Simulation summary

Q: What does GGA-PBE give for TiYTa<sub>2</sub>O<sub>8</sub> (C2)?
A: The ΔE<sub>f</sub> is -2.96 eV per atom.

Task: estimate the GGA-PBE result for Ga<sub>2</sub>PAs (Pmc2<sub>1</sub>) (+2.4% strain applied along the [010] axis).
Answer: unit-cell edge length a 3.941 Å, length of lattice vector b 7.029 Å, cell parameter along the c axis 6.509 Å, crystallographic density D<sub>x</sub> 4.519 g/cm3, average nearest-neighbour interatomic distance 2.422 Å and shortest Ga–X distance (X in the first shell) 2.402 Å

Q: What does revPBE give for Mg<sub>2</sub>ZnO<sub>3</sub> (Immm) ((010) in-plane biaxial strain of +1%)?
A: The computed VBM–CBM gap is 2.61 eV.

Q: What does PET-MAD-S 1.6 (machine-learned potential) give for Mg<sub>3</sub>Zn<sub>5</sub>Te<sub>8</sub> (Pmm2) (Pmm2 ordering, 54% unlike pairs)?
A: The ΔE<sub>f</sub> is -0.77 eV per atom.

Task: estimate the HSE06@PBE result for GeSiO4 (Pc) (+1.5% uniaxial strain along [010], other dimensions held).
Answer: computed minimum direct energy gap 6.179 eV

Q: What does GGA-PBEsol give for Ti<sub>2</sub>ZrSi<sub>2</sub> (I4/mmm)?
A: The DOS within ~0.2 eV of E<sub>F</sub> is 0.700 states/eV per atom, the ħω_p (directional average) is 3.730 eV, the Drude ħω_p (ab-plane component) is 4.198 eV, the ħω_p,c is 2.548 eV, the ρ × λ (directional average) is 13.57 10⁻¹⁶ Ω m² and the ρλ perpendicular to the c-axis is 10.65 10⁻¹⁶ Ω m².

Task: estimate the GGA-PBEsol result for CdSiCS (P3m1) (-1% strain applied along the [0001] axis).
Answer: hole effective mass (harmonic mean over directions) 0.475 m_e, E<sub>strain</sub> 1.539 meV/atom and uniaxial stress σ (positive in tension) -3.062 GPa

Q: What does GGA-PBEsol give for WMoSi<sub>4</sub> (P2) ((001) in-plane biaxial strain of +1%)?
A: The unit-cell edge length a is 4.626 Å, the length of lattice vector b is 6.660 Å, the cell parameter along the c axis is 7.896 Å, the crystallographic density D<sub>x</sub> is 8.030 g/cm3, the average nearest-neighbour interatomic distance is 2.575 Å and the shortest Si–X distance (X in the first shell) is 2.565 Å.

Q: What does PBE+U give for lithium cesium chromate (CsLiCrO<sub>4</sub>) (F-43m)?
A: The bulk modulus is 35 GPa.

Q: What does LAK give for TaMo<sub>2</sub>S<sub>3</sub>Se<sub>3</sub> (P3m1)?
A: The DOS within ~0.2 eV of E<sub>F</sub> is 0.251 states/eV per atom.

Task: estimate the GGA-PBE result for Sc<sub>2</sub>Cd<sub>2</sub>CP<sub>2</sub> (P-6m2).
Answer: electronic density of states at the Fermi level N(E<sub>F</sub>) 0.094 states/eV per atom

Task: estimate the WC result for manganese(II) selenide (MnSe) (R-3m) ((0001) in-plane biaxial strain of +1%).
Answer: net magnetization 0.00 μB per atom

Task: estimate the BLYP result for titania (TiO<sub>2</sub>) (Fm-3m) (same cell size and shape as ZrO<sub>2</sub>).
Answer: hole effective mass (harmonic mean over directions) 0.566 m_e
Measurements on unstrained TiO2 (anatase, I41/amd) find a hole mass of 0.8 m_e.

Q: What does LDA give for MgScSe<sub>2</sub>I (I-4m2)?
A: The hole effective mass (harmonic mean over directions) is 1.173 m_e.

Task: estimate the r²SCAN result for MgSr<sub>2</sub>TeO<sub>6</sub> (P4/mmm) (P4/mmm ordering, 33% unlike pairs).
Answer: computed VBM–CBM gap 0.00 eV

Q: What does GFN1-xTB (tight binding) give for Ga<sub>2</sub>Al<sub>2</sub>As<sub>3</sub>Bi (Pm) ((001) in-plane biaxial strain of +1.5%)?
A: The volume per atom is 26.9 A^3/atom.